Simulation summary

PBEsol on HSE06 geometries predicts that the hydrogen–fluorine complex (Hᵢ–Fᵢ) in bixbyite indium sesquioxide in Ia3̄ (charge +1, spin 1/2, about C1 symmetry, nucleus: In with 5 O at 2.10 to 2.21 Å and 1 F at 2.14 Å, 4.38 Å from the atom with the most spin) (remark: the defect's images may have set the spin's place; the isotropic part lacks core polarization) has an isotropic hyperfine coupling constant a_iso for ¹¹⁵In of -101 MHz and an anisotropic ¹¹⁵In hyperfine interaction constant b (A∥ = a + 2b) of 4.44 MHz.

HSE06 gives an iron substitutional on gallium in InGaZnO₄ (indium gallium zinc oxide) in P2/m (Ga and Zn ordered in rows, charge 0, spin 5/2, about Cs symmetry, nucleus: In with 6 O at 2.15 to 2.21 Å, 3.62 Å from the atom with the most spin, mean of 2 alike) (remark: the isotropic part lacks core polarization) an isotropic hyperfine coupling constant a_iso for ¹¹⁵In of 2.38 MHz and an anisotropic ¹¹⁵In hyperfine interaction constant b (A∥ = a + 2b) of 0.67 MHz.